W(110), with half a layer of O in threefold hollows (2×1), MoCl5 adsorbed, 1.13 nm² cell by r²SCAN+rVV10 → change in the cell's dipole moment on adsorption (positive if its positive end points outward) -0.26 e Å, change in work function on adsorption 0.39 eV, zero-point correction to the adsorption energy 0.01 eV, harmonic entropy of adsorption (250 °C, 1 bar) -179 J/(mol K)
clean (111) surface of copper, reaction AlCl3 → AlCl2* + Cl* at a full inhibitor layer of aniline (bound by aniline → C6H6N* + ½ H2; 5.4 per nm²), 1.48 nm² slab cell, gas phase at 10 Pa by transition-state theory on optB88-vdW//r²SCAN+rVV10 (remark: not checked against measurements; an inhibitor lifts off the surface, over an unknown barrier; from a constrained structure, not a true saddle; includes a rearrangement of the surface; the product can fall back, so it assumes a further step that takes 1 s; the top may be a constrained point on the way into the layer; with estimated vibrations) → log10 of the net rate per site in s⁻¹, ignoring competing reactions (150 °C) -5.6, log10 of the net rate per site in s⁻¹, ignoring competing reactions (250 °C) -6.8, log10 of the net rate per site in s⁻¹, ignoring competing reactions (350 °C) -7.6
hydroxylated monoclinic ZrO2(-111), with 4.5 bridging OH per nm², reaction [C2H5O]* + MoCl5 → Cl* + [C2H5O]MoCl4 at a full inhibitor layer of ethanol (bound by EtOH + OH* → C2H5O* + H2O; 4.5 per nm²), 1.33 nm² cell, gas at 10 Pa by transition-state theory on optB88-vdW//r²SCAN+rVV10 (remark: not checked against measurements; from a constrained structure, not a true saddle; in the adsorbed product the ligand only bridges to the surface; the top may be a constrained point on the way into the layer; with estimated vibrations) → log10 of the net rate per site in s⁻¹, ignoring competing reactions (250 °C) 3.5, log10 of the net rate per site in s⁻¹, ignoring competing reactions (400 °C) 2.6, log10 of the net rate per site in s⁻¹, ignoring competing reactions (550 °C) 2.0
clean (111) surface of platinum, reaction C4H7O* → C3H7* + CO* at a full inhibitor layer of butanal (bound by butanal → C4H7O* + ½ H2; 5.4 per nm²), slab cell with a surface area of 1.67 nm² by optB88-vdW//r²SCAN+rVV10 (remark: r2SCAN+rVV10 missed its lab check on layers' densities and losses; the reference surface relaxed to a lower form) → activation barrier 1.74 eV
bare Mo(110), reaction Mo(CO)6 → Mo(CO)5* + CO* at a full inhibitor layer of acetic acid (bound by AcOH → C2H3O* + O* + ½ H2; 3.9 per nm²), 1.54 nm² cell by rev-vdW-DF2//r²SCAN+rVV10 (remark: not checked against measurements; from a constrained structure, not a true saddle; other bonds change too) → transition-state energy (relative to the separated reactants) 0.89 eV, activation barrier (from the adsorbed state) 1.34 eV, shift of the transition-state energy by the inhibitor (inhibited less uninhibited surface, each at its best site) 5.51 eV
non-crystalline SiO2 with an areal fluorine density of 4.1 atoms nm⁻², reaction Mo(PhEt)2 → Mo(PhEt)* + PhEt (Mo(PhEt)2 = bis(ethylbenzene)molybdenum), slab cell with a surface area of 1.45 nm² by rev-vdW-DF2//r²SCAN+rVV10 (remark: r2SCAN+rVV10 missed its lab check on barriers; a lower path may exist; one patch of a glass that a learned potential made; the products lie above the transition state; the slab has a lower form) → activation barrier (from the adsorbed state) 2.06 eV
clean (0001) surface of ruthenium, reaction MoO2Cl2 → MoO2Cl* + Cl* at a full inhibitor layer of butanal (bound by butanal → C4H7O* + ½ H2; 3.8 per nm²), 1.57 nm² slab cell, gas phase at 10 Pa by transition-state theory on optB88-vdW//r²SCAN+rVV10 (remark: not checked against measurements; from a constrained structure, not a true saddle; no saddle was found; the product can fall back, so it assumes a further step that takes 1 s; with estimated vibrations) → log10 of the net rate per site in s⁻¹, ignoring competing reactions (400 °C) -3.3, log10 of the net rate per site in s⁻¹, ignoring competing reactions (550 °C) -5.1
bare TiN(100), reaction RuCpEt(CO)2 → Ru(C5H5)Et(CO)* + CO* (RuCpEt(CO)2 = dicarbonyl(cyclopentadienyl)(ethyl)ruthenium) at a full inhibitor layer of butanethiol (bound by BuSH → C4H9S* + ½ H2; 5.6 per nm²), less one molecule per cell,, 1.78 nm² cell, gas at 10 Pa by transition-state theory on rev-vdW-DF2//r²SCAN+rVV10 (remark: not checked against measurements; a higher saddle may lie on the way; a spectator ligand has slipped on or left its metal; an unconfirmed saddle; its electronic state is in doubt; the inhibitors move aside, over an unknown barrier; the reference layer relaxed to a lower form; with estimated vibrations) → log10 of the rate constant of the reaction from the adsorbed state in s⁻¹ (250 °C) -17.8
amorphous HfO2 (6.7 OH·nm⁻²) following chemisorption of Mo(cht)(CO)3 as Mo(cht)(CO)2* + CO, reaction Mo(cht)(CO)2* + H2 → Mo(cht)(CO)(H2)* + CO (with further changes of bonds), 1.19 nm² slab cell, gas phase at 10 Pa by transition-state theory on rev-vdW-DF2//r²SCAN+rVV10 (remark: not checked against measurements; a higher saddle may lie on the way; a lower path may exist; one patch of a glass that a learned potential made; other bonds change too; the precursor's own reaction is doubtful; the reference surface relaxed to a lower form; the surface rearranged as it relaxed; with estimated vibrations) → log10 of the net rate per site in s⁻¹, ignoring competing reactions (150 °C) -28.4, log10 of the net rate per site in s⁻¹, ignoring competing reactions (250 °C) -22.4, log10 of the net rate per site in s⁻¹, ignoring competing reactions (350 °C) -18.3, log10 of the net rate per site in s⁻¹, ignoring competing reactions (450 °C) -15.3
H-terminated Si(100)-(2×1), one H per surface dimer atom, reaction Hf(OiPr)4 → HfC12H28O4(H)* (in which the surface's Si-H bond parts, with what it took from the surface in brackets; Hf(OiPr)4 = tetraisopropoxohafnium), slab cell with a surface area of 2.36 nm² by r²SCAN+rVV10 (remark: other bonds change too) → length of the new O-Si bond in the product 1.70 Å
amorphous Si2N2O (1.7 NH2/nm², 3.4 OH/nm², 3.4 NH/nm²), bis(ethylbenzene)molybdenum adsorbed, slab cell with a surface area of 1.18 nm² by r²SCAN+rVV10 (remark: one patch of a glass that a learned potential made; the slab has a lower form) → change in the cell's dipole moment on adsorption (positive if its positive end points outward) 0.29 e Å, zero-point correction to the adsorption energy 0.04 eV, harmonic entropy of adsorption (250 °C, 1 bar) -193 J/(mol K)
amorphous Al2O3 with 7.2×10¹⁴ OH/cm², reaction O-H* + MoO2Cl2 → O-MoO2Cl* + HCl at a full inhibitor layer of (dimethylamino)dimethyl(3,3,3-trifluoropropyl)silane (bound by SiMe2(C2H4CF3)(NMe2) + H* → SiC5H10F3* + C2H7N; 1.8 per nm²), 1.11 nm² slab cell, gas phase at 10 Pa by transition-state theory on ωB97M-V//r²SCAN+rVV10 (remark: not checked against measurements; from a constrained structure, not a true saddle; one patch of a glass that a learned potential made; the separated products may be too high; the slab has a lower form; with estimated vibrations) → log10 of the net rate per site in s⁻¹, ignoring competing reactions (250 °C) -6.3, log10 of the net rate per site in s⁻¹, ignoring competing reactions (400 °C) -5.4, log10 of the net rate per site in s⁻¹, ignoring competing reactions (550 °C) -4.7